Relaxed structures from a DFT study of interstitial O near the interface of Al2O3 on GaN(0001)

They can include metastable forms and reference structures, such as a clean host or a free molecule. Learned potentials proposed many of the starting structures, and made any amorphous part.

A periodic cell (Al52Ga75H4N75O80, charge +1, net moment 1 μB), relaxed in r2SCAN:
286
Lattice="11.4785 0 0 -0.4415 11.47 0 -0.3313 -0.3754 23.6772" pbc="T T T"
N 7.857 5.495 0.048
N 0.789 10.084 0.033
N 8.732 2.46 0.12
N 2.519 3.999 0.07
N 10.946 4.786 0.125
N 6.532 0.173 0.235
N 0.311 1.681 0.163
N 4.747 6.266 0.17
N 6.956 8.555 0.152
N 3.903 9.358 0.184
N 1.679 7.064 0.252
N 10.036 7.83 0.298
N 9.142 10.89 0.279
Ga 2.142 2.163 0.638
Ga 5.151 1.483 0.666
Ga 7.346 3.738 0.678
Ga 4.314 4.466 0.725
Ga 2.54 10.616 0.73
Ga 8.291 0.733 0.85
Ga 10.468 3.01 0.767
Ga 1.217 5.246 0.779
Ga 9.569 6.003 0.805
Ga 6.554 6.752 0.768
Ga 3.478 7.571 0.812
Ga 0.332 8.358 0.827
Ga 5.663 9.829 0.822
Ga 10.954 11.33 0.782
Ga 8.675 9.086 0.879
N 2.087 2.136 2.601
N 5.173 1.448 2.669
N 10.497 2.98 2.73
N 7.383 3.731 2.69
N 4.305 4.495 2.702
N 1.228 5.267 2.746
N 6.528 6.791 2.732
N 2.531 10.599 2.698
N 10.932 11.36 2.726
N 8.278 0.698 2.781
N 9.609 6.012 2.767
N 3.432 7.559 2.757
N 0.34 8.329 2.767
N 8.712 9.089 2.804
N 5.641 9.861 2.764
Ga 2.539 3.916 3.193
Ga 3.424 0.908 3.318
Ga 0.332 1.677 3.334
Ga 5.624 3.219 3.339
Ga 4.762 6.277 3.346
Ga 6.497 0.193 3.369
Ga 8.717 2.489 3.372
Ga 10.945 4.753 3.387
Ga 7.831 5.501 3.361
Ga 1.667 7.059 3.379
Ga 10.045 7.807 3.387
Ga 6.947 8.575 3.4
Ga 3.867 9.352 3.367
Ga 0.783 10.114 3.389
Ga 9.16 10.881 3.39
N 2.41 3.492 5.071
N 6.505 0.203 5.324
N 3.449 0.824 5.285
N 0.249 1.624 5.299
N 8.737 2.483 5.337
N 5.618 3.246 5.315
N 7.833 5.522 5.324
N 4.805 6.358 5.302
N 1.637 7.158 5.343
N 10.041 7.817 5.349
N 6.963 8.617 5.346
N 3.879 9.333 5.324
N 0.76 10.135 5.342
N 9.137 10.87 5.342
N 10.945 4.771 5.373
Ga 8.271 0.691 5.97
Ga 5.162 1.454 5.958
Ga 2.017 1.885 5.98
Ga 10.51 2.963 5.986
Ga 7.41 3.737 5.968
Ga 9.574 6.041 5.974
Ga 6.558 6.847 5.961
Ga 3.438 7.569 5.957
Ga 0.298 8.39 5.992
Ga 8.721 9.1 5.986
Ga 5.63 9.889 5.964
Ga 2.548 10.558 5.979
Ga 10.877 11.35 5.998
N 2.596 4.401 6.071
Ga 4.513 4.641 6.054
Ga 1.082 5.504 6.053
N 8.284 0.679 7.928
N 5.166 1.46 7.906
N 2.074 2.131 7.906
N 10.533 2.974 7.949
N 7.433 3.745 7.922
N 9.589 6.042 7.928
N 6.548 6.848 7.908
N 3.412 7.56 7.911
N 0.322 8.332 7.949
N 8.755 9.104 7.937
N 5.624 9.893 7.916
N 2.522 10.61 7.929
N -0.103 -0.095 7.953
N 4.44 4.555 7.973
O 1.099 5.389 8.053
Ga 2.626 3.944 8.316
Ga 6.975 8.642 8.546
Ga 6.501 0.213 8.579
Ga 3.43 0.908 8.597
Ga 0.329 1.66 8.645
Ga 8.74 2.45 8.562
Ga 5.677 3.213 8.566
Ga 7.818 5.544 8.582
Ga 4.795 6.35 8.553
Ga 10.043 7.809 8.613
Ga 3.866 9.37 8.558
Ga 0.769 10.109 8.631
Ga 9.175 10.886 8.607
Ga 10.784 4.746 8.652
Ga 1.68 7.186 8.658
N 2.58 3.993 10.359
N 6.469 0.269 10.53
N 3.392 0.927 10.541
N 8.739 2.462 10.496
N 5.63 3.245 10.48
N 7.806 5.545 10.541
N 4.779 6.352 10.454
N 6.977 8.682 10.474
N 3.845 9.386 10.489
N 9.204 10.897 10.549
N 0.327 1.636 10.619
N 10.864 4.754 10.578
N 1.693 7.049 10.585
N 10.057 7.764 10.557
N 0.786 10.027 10.586
Ga 4.352 4.566 11.037
Ga 1.235 5.212 10.979
Ga 2.11 2.242 11.13
Ga 7.392 3.729 11.078
Ga 6.509 6.884 11.113
Ga 3.491 7.612 11.131
Ga 8.76 9.123 11.127
Ga 5.62 9.94 11.095
Ga 8.267 0.68 11.204
Ga 5.117 1.528 11.217
Ga 10.472 2.926 11.174
Ga 2.524 10.616 11.22
Ga 9.524 6.039 11.312
Ga 0.319 8.253 11.287
Ga -0.521 11.276 11.326
H 8.299 0.624 12.736
O 1.126 5.034 12.812
O 7.321 3.36 12.89
O 4.778 4.796 12.884
O 6.585 7.401 12.868
O 3.886 7.536 12.919
O 9.073 8.967 12.945
O 5.31 10.029 12.9
O 4.689 1.995 12.999
O 1.862 2.468 12.962
O 10.42 3.009 13.095
O -0.253 10.704 13.111
O 2.542 10.806 13.088
O 9.038 6.137 13.154
O 0.22 7.844 13.163
Al 8.143 7.68 13.703
Al 5.619 3.346 13.761
Al 0.57 3.579 13.778
Al 5.295 8.42 13.837
Al 8.745 2.913 13.908
Al 4.057 6.072 13.917
Al 0.865 6.378 13.93
Al 4.129 10.929 13.99
Al 10.567 9.198 14.105
Al 1.139 11.096 14.326
Al 2.971 2.364 14.379
O 2.453 6.188 14.745
O 8.688 1.34 14.762
O -0.245 5.243 14.839
Al 9.372 5.747 14.935
O 6.964 8.645 14.874
O 5.585 0.49 15.006
O 4.156 3.632 14.981
O 4.259 9.448 15.001
O 5.085 6.867 15.084
O 9.638 7.641 15.113
O 3.132 0.705 15.152
O 0.472 0.753 15.216
O 6.677 2.991 15.228
O 8.983 4.042 15.188
O 0.706 9.566 15.23
O 9.454 10.269 15.239
O 1.461 3.099 15.285
Al 10.19 0.524 15.39
Al 7.061 1.19 15.601
O 7.545 5.97 15.673
Al 7.969 9.663 15.956
Al 6.504 7.338 16.147
Al 7.463 4.245 16.288
Al 4.541 0.862 16.499
Al 2.479 6.53 16.478
Al 0.701 2.034 16.614
Al -0.093 5.169 16.646
O 7.271 11.114 16.576
Al 4.33 3.977 16.715
Al 4.101 9.196 16.691
O 10.373 1.563 16.804
O 0.763 6.684 16.801
O 2.654 8.229 16.855
Al 0.96 8.95 16.874
O 9.768 5.846 16.962
Al 9.594 7.626 17.047
O 7.959 8.297 17.102
O 6.174 1.469 17.215
O 3.824 2.374 17.264
O 5.912 4.539 17.359
O 3.197 5.219 17.407
O 5.346 8.077 17.37
O 10.736 8.916 17.441
O 0.169 3.66 17.484
O 4.006 10.788 17.48
O 8.511 3.845 17.769
Al 9.524 2.46 18.022
Al 7.144 0.375 18.09
O 1.549 1.417 18.121
O 1.538 9.82 18.451
Al 9.063 5.371 18.706
O 8.506 1.186 18.756
Al 3.286 2.311 18.948
O 9.677 7.213 19.014
Al 5.073 7.683 19.076
Al 10.285 9.345 19.113
Al 1.551 -0.035 19.172
Al 5.886 4.636 19.186
O 5.921 10.801 19.267
O -0.62 11.056 19.286
Al 0.33 3.495 19.36
O 2.158 3.68 19.389
O 10.71 4.97 19.448
Al 2.921 5.333 19.375
O 4.641 6.013 19.413
O 1.65 6.646 19.435
O 3.749 8.822 19.436
O 8.696 10.14 19.385
Al 4.11 10.66 19.378
O 10.571 2.233 19.46
O 3.4 0.598 19.606
Al 1.939 8.452 19.646
Al 9.881 0.53 19.687
O 4.814 3.262 19.663
O 7.527 5.205 19.707
Al -0.214 6.679 19.834
O 6.504 8.094 19.945
Al 7.125 9.685 19.868
O 0.1 8.513 20.087
O 1.584 -0.296 21.123
O 6.729 2.075 21.346
O 0.528 3.625 21.307
O 3.033 5.158 21.307
O 3.987 10.62 21.331
O 9.338 0.649 21.417
Al 5.236 2.934 21.536
O 5.797 4.767 21.538
O 2.036 8.637 21.47
O 3.408 2.285 21.559
O 8.955 3.857 21.583
Al 7.593 5.13 21.645
O 10.776 6.32 21.569
O 7.237 9.762 21.641
Al 3.166 0.453 21.659
O 8.014 6.917 21.735
O 4.83 7.64 21.742
Al 2.233 3.646 21.839
O 10.022 9.266 21.755
Al 0.473 9.587 21.761
Al 8.341 2.137 21.906
Al 10.601 4.517 21.912
Al 6.628 8.072 21.888
Al 4.475 5.897 21.983
Al 3.662 8.999 22.003
Al 9.619 7.529 22.147
Al 8.76 10.485 22.134
H -0.078 1.285 22.82
H 6.236 -0.232 22.891
H 1.348 6.721 22.908
N 3.094 0.495 23.633
N 5.26 2.86 23.651

A periodic cell (Al52Ga75H4N75O80, charge +2, net moment 2 μB), relaxed in HSE06:
286
Lattice="11.4785 0 0 -0.4415 11.47 0 -0.3313 -0.3754 23.6772" pbc="T T T"
N 7.863 5.505 0.041
N 0.798 10.094 0.048
N 8.748 2.459 0.109
N 2.535 4.012 0.076
N 10.945 4.791 0.108
N 4.761 6.294 0.131
N 6.542 0.177 0.237
N 0.33 1.689 0.178
N 1.685 7.08 0.245
N 6.968 8.569 0.151
N 3.907 9.37 0.188
N 10.048 7.84 0.298
N 9.157 10.897 0.282
Ga 2.156 2.176 0.634
Ga 5.163 1.486 0.654
Ga 7.37 3.742 0.651
Ga 4.365 4.489 0.652
Ga 1.208 5.267 0.738
Ga 6.564 6.765 0.746
Ga 2.549 10.629 0.736
Ga 8.302 0.736 0.842
Ga 10.478 3.015 0.754
Ga 9.575 6.013 0.787
Ga 3.486 7.579 0.797
Ga 0.341 8.367 0.832
Ga 5.671 9.835 0.818
Ga 10.965 11.339 0.789
Ga 8.687 9.094 0.874
N 2.11 2.192 2.635
N 4.395 4.519 2.608
N 5.18 1.45 2.666
N 10.513 2.977 2.724
N 7.421 3.734 2.665
N 1.224 5.271 2.718
N 6.546 6.805 2.717
N 2.541 10.631 2.717
N 10.955 11.38 2.741
N 8.286 0.697 2.778
N 9.619 6.022 2.752
N 3.434 7.562 2.754
N 0.359 8.331 2.781
N 8.728 9.099 2.803
N 5.645 9.862 2.763
Ga 2.616 3.993 3.003
Ga 3.431 0.945 3.332
Ga 0.354 1.698 3.343
Ga 5.67 3.217 3.292
Ga 7.841 5.507 3.337
Ga 4.785 6.293 3.314
Ga 6.505 0.191 3.359
Ga 8.735 2.484 3.357
Ga 10.935 4.752 3.364
Ga 1.675 7.043 3.377
Ga 10.055 7.811 3.379
Ga 6.962 8.584 3.388
Ga 3.87 9.361 3.359
Ga 0.795 10.12 3.393
Ga 9.175 10.889 3.385
N 2.99 4.104 4.947
N 6.497 0.187 5.317
N 3.403 0.942 5.318
N 0.293 1.646 5.32
N 8.755 2.454 5.325
N 5.72 3.202 5.276
N 7.816 5.524 5.306
N 4.798 6.348 5.29
N 10.051 7.814 5.345
N 6.967 8.614 5.339
N 3.857 9.345 5.323
N 9.155 10.873 5.341
N 10.849 4.76 5.354
N 1.646 7.039 5.367
N 0.775 10.114 5.351
N 2.072 3.877 5.775
Ga 4.614 4.583 5.947
Ga 6.554 6.847 5.948
Ga 8.269 0.675 5.96
Ga 5.179 1.452 5.955
Ga 10.494 2.946 5.99
Ga 7.463 3.728 5.95
Ga 9.536 6.055 5.965
Ga 3.434 7.563 5.955
Ga 0.318 8.356 5.988
Ga 8.73 9.1 5.977
Ga 5.626 9.876 5.956
Ga 2.546 10.601 5.978
Ga 10.893 11.345 5.999
Ga 1.984 1.931 6.123
Ga 0.966 5.433 6.075
N 4.299 4.515 7.843
N 8.281 0.667 7.916
N 5.155 1.451 7.902
N 7.409 3.743 7.903
N 9.594 6.026 7.923
N 6.526 6.818 7.895
N 3.406 7.556 7.905
N 0.329 8.304 7.946
N 8.751 9.086 7.929
N 5.618 9.879 7.905
N 2.518 10.617 7.93
N -0.097 -0.103 7.959
N 2.062 2.146 8.025
N 10.523 2.954 7.955
O 1.154 5.3 8.03
Ga 5.64 3.218 8.522
Ga 4.764 6.31 8.515
Ga 6.965 8.622 8.533
Ga 6.501 0.198 8.565
Ga 3.434 0.891 8.639
Ga 8.717 2.438 8.557
Ga 2.613 3.909 8.55
Ga 7.813 5.535 8.578
Ga 10.042 7.796 8.613
Ga 3.862 9.365 8.554
Ga 0.771 10.091 8.637
Ga 9.17 10.87 8.599
Ga 0.3 1.64 8.705
Ga 10.764 4.718 8.667
Ga 1.684 7.163 8.653
N 5.617 3.256 10.433
N 4.772 6.318 10.422
N 6.474 0.251 10.507
N 8.732 2.458 10.484
N 2.582 3.982 10.477
N 7.803 5.536 10.529
N 6.974 8.669 10.457
N 3.84 9.371 10.484
N 9.204 10.883 10.539
N 3.393 0.917 10.57
N 10.861 4.742 10.583
N 1.688 7.029 10.576
N 10.058 7.752 10.554
N 0.79 10.013 10.591
N 0.323 1.628 10.667
Ga 1.212 5.216 11.03
Ga 7.381 3.721 11.067
Ga 4.372 4.557 11.091
Ga 6.504 6.876 11.096
Ga 3.494 7.591 11.115
Ga 8.756 9.11 11.12
Ga 5.619 9.926 11.083
Ga 8.266 0.671 11.187
Ga 5.143 1.52 11.193
Ga 2.111 2.205 11.224
Ga 10.454 2.917 11.199
Ga 2.527 10.601 11.24
Ga 9.512 6.034 11.316
Ga 0.317 8.241 11.294
Ga -0.528 11.256 11.335
H 8.302 0.633 12.724
O 1.095 5.042 12.845
O 6.589 7.401 12.847
O 4.776 1.959 12.946
O 7.308 3.371 12.877
O 4.763 4.782 12.919
O 3.889 7.512 12.899
O 9.078 8.96 12.935
O 5.311 10.006 12.887
O 1.84 2.483 13.042
O 10.385 3.017 13.104
O -0.249 10.701 13.113
O 2.545 10.821 13.107
O 9.03 6.137 13.152
O 0.226 7.845 13.172
Al 8.143 7.679 13.696
Al 5.599 3.31 13.765
Al 0.507 3.605 13.817
Al 5.3 8.399 13.832
Al 8.702 2.913 13.919
Al 4.043 6.077 13.931
Al 0.845 6.384 13.968
Al 4.147 10.903 13.971
Al 10.566 9.202 14.107
Al 1.128 11.122 14.338
Al 2.852 2.396 14.526
O 8.661 1.331 14.755
O -0.278 5.227 14.838
O 2.444 6.193 14.762
Al 9.343 5.746 14.942
O 6.969 8.635 14.864
O 5.542 0.486 15.01
O 4.13 3.593 15.004
O 4.258 9.431 14.992
O 5.092 6.873 15.068
O 9.641 7.634 15.111
O 3.064 0.733 15.204
O 0.432 0.774 15.207
O 6.675 2.984 15.221
O 8.972 4.035 15.198
O 0.699 9.599 15.241
O 9.444 10.259 15.231
Al 10.154 0.515 15.389
O 1.371 3.135 15.356
Al 7.033 1.174 15.596
O 7.533 5.96 15.671
Al 7.965 9.652 15.953
Al 6.506 7.336 16.142
Al 7.46 4.237 16.3
Al 4.514 0.849 16.505
Al 2.443 6.508 16.508
Al -0.138 5.105 16.646
O 7.258 11.105 16.562
Al 0.637 2 16.652
Al 4.339 3.963 16.737
Al 4.081 9.173 16.683
O 10.335 1.502 16.833
O 0.749 6.572 16.839
O 2.609 8.224 16.853
Al 0.968 9.044 16.892
O 9.743 5.835 16.965
Al 9.608 7.617 17.045
O 7.965 8.287 17.092
O 6.155 1.452 17.204
O 3.811 2.367 17.28
O 5.915 4.529 17.371
O 3.218 5.217 17.422
O 5.331 8.061 17.364
O 10.754 8.907 17.446
O 0.054 3.605 17.519
O 3.986 10.769 17.471
O 8.504 3.838 17.781
Al 9.534 2.464 18.038
Al 7.141 0.373 18.08
O 1.519 1.419 18.143
O 1.543 9.845 18.469
Al 9.062 5.367 18.71
O 8.495 1.183 18.758
Al 3.278 2.318 18.963
O 9.692 7.21 19.006
Al 5.072 7.692 19.079
Al 10.285 9.335 19.119
Al 1.539 -0.023 19.202
Al 5.887 4.644 19.199
O 5.911 10.8 19.255
O -0.625 11.046 19.305
Al 0.312 3.476 19.384
O 2.139 3.684 19.387
Al 2.92 5.332 19.376
O 4.643 6.023 19.439
O 1.657 6.652 19.445
O 3.742 8.824 19.433
O 8.696 10.133 19.386
Al 4.097 10.66 19.366
O 10.553 2.216 19.494
O 10.7 4.961 19.481
O 3.391 0.604 19.608
Al 9.865 0.515 19.685
O 4.802 3.277 19.666
O 7.529 5.215 19.708
Al 1.937 8.455 19.652
Al -0.207 6.678 19.827
O 6.503 8.109 19.945
Al 7.12 9.699 19.872
O 0.104 8.513 20.09
O 1.582 -0.284 21.139
O 6.74 2.089 21.33
O 0.531 3.62 21.319
O 3.036 5.157 21.304
O 3.983 10.63 21.327
O 9.333 0.643 21.419
Al 5.247 2.938 21.526
O 5.805 4.773 21.528
O 2.036 8.649 21.475
O 3.409 2.288 21.557
O 8.952 3.864 21.584
Al 7.599 5.138 21.637
O 10.783 6.33 21.569
O 7.244 9.771 21.642
Al 3.168 0.458 21.655
O 8.02 6.927 21.736
O 4.835 7.665 21.736
Al 2.238 3.649 21.831
O 10.034 9.271 21.762
Al 0.477 9.595 21.765
Al 8.347 2.139 21.891
Al 10.598 4.527 21.885
Al 4.485 5.917 21.937
Al 6.636 8.084 21.883
Al 3.662 9.014 22
Al 9.627 7.536 22.145
Al 8.769 10.486 22.134
H -0.05 1.287 22.837
H 6.248 -0.231 22.894
H 1.351 6.753 22.904
N 3.1 0.507 23.642
N 5.286 2.853 23.624

A periodic cell (Al52Ga75H4N75O80, charge +2, net moment 2 μB), relaxed in HSE06:
286
Lattice="11.4785 0 0 -0.4415 11.47 0 -0.3313 -0.3754 23.6772" pbc="T T T"
N 7.857 5.508 0.043
N 0.792 10.099 0.036
N 8.735 2.468 0.112
N 2.525 4.02 0.065
N 10.944 4.798 0.112
N 6.54 0.182 0.23
N 0.333 1.701 0.193
N 4.75 6.284 0.161
N 1.681 7.084 0.244
N 6.961 8.569 0.154
N 3.904 9.376 0.179
N 10.04 7.845 0.295
N 9.152 10.904 0.278
Ga 5.163 1.494 0.647
Ga 2.158 2.209 0.673
Ga 10.467 3.025 0.747
Ga 7.352 3.749 0.661
Ga 4.321 4.484 0.709
Ga 2.543 10.633 0.721
Ga 8.297 0.742 0.843
Ga 1.215 5.265 0.756
Ga 9.571 6.017 0.787
Ga 6.556 6.765 0.757
Ga 3.481 7.588 0.798
Ga 0.336 8.373 0.821
Ga 5.665 9.841 0.814
Ga 10.962 11.345 0.777
Ga 8.681 9.1 0.873
N 5.193 1.455 2.651
N 2.112 2.222 2.675
N 10.491 2.991 2.71
N 7.397 3.741 2.676
N 4.332 4.514 2.678
N 1.211 5.299 2.714
N 6.537 6.805 2.725
N 3.437 7.579 2.746
N 2.536 10.628 2.697
N 10.947 11.382 2.728
N 8.287 0.705 2.779
N 9.61 6.028 2.752
N 0.347 8.353 2.766
N 8.722 9.105 2.804
N 5.646 9.871 2.759
Ga 2.566 4.036 3.243
Ga 3.449 0.933 3.283
Ga 0.326 1.704 3.298
Ga 5.642 3.226 3.307
Ga 7.837 5.511 3.344
Ga 4.772 6.296 3.325
Ga 6.508 0.197 3.356
Ga 8.72 2.496 3.36
Ga 10.933 4.762 3.352
Ga 1.671 7.077 3.355
Ga 10.052 7.817 3.373
Ga 6.955 8.585 3.387
Ga 3.871 9.372 3.354
Ga 0.792 10.131 3.387
Ga 9.174 10.894 3.384
N 2.569 4.08 5.21
N 6.509 0.195 5.319
N 3.426 0.94 5.273
N 0.334 1.698 5.282
N 8.743 2.478 5.334
N 5.638 3.228 5.289
N 10.946 4.748 5.349
N 7.85 5.52 5.311
N 4.771 6.318 5.291
N 1.662 7.075 5.335
N 10.059 7.811 5.336
N 6.964 8.603 5.338
N 3.862 9.373 5.319
N 0.778 10.123 5.347
N 9.18 10.889 5.343
Ga 2.116 2.273 5.617
Ga 1.225 5.294 5.832
Ga 5.177 1.455 5.939
Ga 7.403 3.744 5.94
Ga 4.342 4.534 5.875
Ga 6.542 6.812 5.93
Ga 3.442 7.582 5.924
Ga 5.633 9.879 5.947
Ga 11.38 -0.079 5.982
Ga 8.282 0.685 5.951
Ga 10.51 2.957 5.97
Ga 9.605 6.032 5.952
Ga 0.328 8.342 5.971
Ga 8.738 9.096 5.958
Ga 2.537 10.635 5.964
N 2.131 2.713 7.548
N 4.367 4.572 7.836
N 8.283 0.664 7.917
N 5.146 1.441 7.905
N 7.394 3.738 7.901
O 1.205 5.345 7.948
N 9.617 6.003 7.913
N 6.563 6.824 7.882
N 3.423 7.54 7.887
N 0.322 8.311 7.934
N 8.746 9.056 7.914
N 5.626 9.878 7.905
N 2.529 10.553 7.925
N 10.894 11.31 7.949
N 10.523 2.933 7.956
N 1.947 1.737 8.315
Ga 8.692 2.449 8.547
Ga 5.623 3.227 8.515
Ga 4.82 6.338 8.494
Ga 6.971 8.614 8.524
Ga 3.882 9.315 8.542
Ga 6.518 0.193 8.566
Ga 2.683 4.248 8.583
Ga 10.811 4.711 8.63
Ga 7.832 5.527 8.563
Ga 1.682 7.178 8.607
Ga 10.046 7.778 8.595
Ga 0.763 10.076 8.634
Ga 9.132 10.818 8.586
Ga 3.576 0.702 8.726
Ga 0.055 1.519 8.804
N 5.609 3.242 10.438
N 4.778 6.311 10.411
N 6.471 0.249 10.514
N 8.729 2.454 10.479
N 2.578 3.984 10.461
N 7.804 5.528 10.522
N 1.69 7.02 10.546
N 10.055 7.741 10.541
N 6.969 8.665 10.453
N 3.841 9.358 10.478
N 9.196 10.867 10.532
N 3.414 0.878 10.619
N 10.869 4.733 10.562
N 0.782 10.005 10.594
N 0.274 1.6 10.717
Ga 1.203 5.22 11.036
Ga 7.377 3.717 11.06
Ga 4.384 4.555 11.097
Ga 6.507 6.871 11.094
Ga 3.495 7.577 11.104
Ga 8.75 9.093 11.118
Ga 5.615 9.92 11.089
Ga 8.269 0.664 11.186
Ga 5.151 1.518 11.231
Ga 2.096 2.183 11.178
Ga 10.434 2.931 11.223
Ga 9.513 6.027 11.306
Ga 0.314 8.223 11.28
Ga 2.52 10.556 11.271
Ga -0.548 11.22 11.369
H 8.319 0.629 12.723
O 1.103 5.038 12.845
O 6.585 7.399 12.845
O 7.304 3.357 12.871
O 4.773 4.788 12.919
O 3.888 7.513 12.891
O 9.074 8.948 12.932
O 5.291 10.017 12.889
O 4.734 1.982 12.977
O 1.852 2.48 12.994
O 10.387 3.029 13.118
O 9.036 6.13 13.149
O -0.257 10.677 13.133
O 2.529 10.778 13.122
O 0.225 7.827 13.155
Al 8.139 7.67 13.697
Al 5.608 3.321 13.779
Al 0.532 3.592 13.813
Al 5.297 8.41 13.832
Al 8.696 2.916 13.933
Al 4.051 6.082 13.926
Al 0.854 6.382 13.969
Al 4.126 10.913 14
Al 10.557 9.179 14.119
Al 1.126 11.077 14.359
Al 2.909 2.365 14.453
O 8.676 1.326 14.754
O 2.455 6.189 14.755
O -0.255 5.23 14.853
Al 9.358 5.749 14.945
O 6.967 8.639 14.858
O 5.565 0.488 15.008
O 4.149 3.589 15.002
O 4.265 9.435 15.003
O 5.091 6.879 15.069
O 9.636 7.637 15.108
O 0.458 0.742 15.231
O 3.109 0.702 15.17
O 6.7 2.983 15.215
O 8.974 4.046 15.199
O 0.691 9.545 15.242
O 9.444 10.263 15.232
O 1.421 3.096 15.313
Al 10.174 0.517 15.396
Al 7.052 1.172 15.599
O 7.536 5.97 15.672
Al 7.964 9.656 15.947
Al 6.504 7.343 16.144
Al 7.46 4.247 16.3
Al 4.535 0.855 16.508
Al 2.471 6.523 16.494
Al 0.671 2.022 16.641
O 7.264 11.107 16.567
Al 4.328 3.96 16.734
Al -0.111 5.161 16.661
Al 4.095 9.187 16.696
O 10.353 1.561 16.805
O 0.755 6.673 16.791
O 2.644 8.223 16.859
Al 0.951 8.942 16.888
O 9.756 5.847 16.96
Al 9.585 7.622 17.06
O 7.951 8.294 17.09
O 6.171 1.461 17.204
O 3.817 2.361 17.281
O 5.909 4.527 17.362
O 3.197 5.211 17.41
O 5.339 8.068 17.369
O 10.728 8.911 17.449
O 0.143 3.654 17.497
O 4.003 10.78 17.481
O 8.507 3.849 17.777
Al 9.519 2.465 18.028
Al 7.141 0.37 18.084
O 1.529 1.422 18.138
O 1.527 9.819 18.455
O 8.502 1.181 18.748
Al 9.059 5.369 18.716
Al 3.282 2.315 18.967
O 9.672 7.201 19.008
Al 5.07 7.692 19.082
Al 10.289 9.357 19.119
Al 1.548 -0.033 19.182
Al 5.881 4.645 19.194
O 5.917 10.805 19.265
O -0.623 11.062 19.297
Al 0.323 3.491 19.369
O 2.151 3.684 19.398
Al 2.919 5.335 19.382
O 4.637 6.022 19.414
O 1.646 6.651 19.43
O 3.743 8.829 19.441
O 8.697 10.141 19.392
Al 4.104 10.664 19.38
O 10.558 2.235 19.466
O 10.706 4.97 19.455
O 3.39 0.598 19.604
Al 1.933 8.454 19.649
Al 9.873 0.532 19.688
O 4.805 3.276 19.666
O 7.522 5.211 19.708
Al -0.22 6.681 19.832
O 6.498 8.11 19.949
Al 7.123 9.697 19.876
O 0.093 8.511 20.088
O 1.582 -0.289 21.13
O 6.728 2.095 21.343
O 0.525 3.629 21.309
O 3.034 5.165 21.305
O 3.978 10.633 21.333
O 9.33 0.655 21.416
Al 5.236 2.948 21.536
O 5.796 4.779 21.533
O 2.03 8.645 21.47
O 3.406 2.29 21.552
O 8.95 3.867 21.582
Al 7.591 5.14 21.642
O 10.769 6.328 21.565
O 7.241 9.77 21.645
Al 3.158 0.462 21.663
O 8.012 6.928 21.735
O 4.829 7.654 21.742
Al 2.232 3.653 21.829
O 10.028 9.275 21.758
Al 0.473 9.596 21.762
Al 8.337 2.147 21.899
Al 10.596 4.527 21.897
Al 6.629 8.082 21.889
Al 4.477 5.91 21.973
Al 3.658 9.01 21.994
Al 9.618 7.54 22.143
Al 8.765 10.493 22.131
H 6.25 -0.229 22.888
H -0.023 1.306 22.851
H 1.349 6.75 22.903
N 5.264 2.873 23.644
N 3.089 0.522 23.651
